## cubic HfN (hafnium nitride) in Fm$\bar{3}$m, cubic, La impurity, rich limits from the elemental reference phases or the onset of spontaneous vacancy formation, neglecting secondary compound phases
optB86b-vdW on r2SCAN geometries results
remark: the same calculation in r2SCAN missed its lab check
activation energy for Hf-vacancy-mediated diffusion at equilibrium under Hf-rich conditions, referenced to the most stable site: 6.13 eV
Q (V_Hf mechanism, equilibrium, N-rich, from the most stable site): 4.47 eV